formula	case	theory	remark	isotropic HFCC of magnesium-25 [MHz]	anisotropic ²⁵Mg hyperfine coupling constant b (A∥ = a + 2b) [MHz]
MgO	Au atom occupying a Mg lattice site (AuMg), charge 0, spin 1/2, about D4h symmetry, nucleus: Mg with 6 O at 2.04 to 2.11 Å, 4.24 Å from the atom with the most spin, mean of 4 alike	PBEsol on HSE06 geometries	the isotropic part lacks core polarization	-3.68	-0.46